According to ωB97M-V//r2SCAN+rVV10, H2 adsorbed on a full inhibitor layer of benzotriazole (bound by benzotriazole + OH* → C6H4N3* + H2O; 2.1 per nm²) on amorphous SiO2 with 4.1 OH per nm² (1.45 nm² cell) (remark: r2SCAN+rVV10 missed its lab check on layers' densities and losses; one patch of a glass that a learned potential made; the slab has a lower form) has a molecular adsorption energy (negative if bound) of -0.09 eV.